Simulation summary

When (001)-oriented polar orthorhombic ZrO₂ (space group Pca2_1) between short-circuited tantalum-terminated TaN(111) electrodes (8 cation planes across the film, misfit taken up by straining the rock-salt TaN, abrupt single-domain approximation, P measured from cubic fluorite, planes indexed from the interface at the tail of P) is calculated with r²SCAN+rVV10 (remark: not checked against measurements; an electrode reconstructed), the LDOS at E_F (cation plane 7) is 0.0072 per eV per cation and the LDOS at E_F (cation plane 8) is 0.17 per eV per cation.